First-principles data

Crystal  Space group  Theory  Result
Cs1 Rb1 S2 Si1 Te1  C2/m, monoclinic  r2SCAN+rVV10  d_NN(Si–S) 2.07 Å; d_NN(Si–Te) 2.46 Å; d_NN(Rb–S) 3.34 Å; d_NN(Cs–S) 3.52 Å
Cr1 Mn1 Pt6  P4/mmm, tetragonal  DFT-r2SCAN  d_NN(Cr–Pt) 2.75 Å; distance between nearest platinum atoms 2.75 Å; d_NN(Mn–Pt) 2.76 Å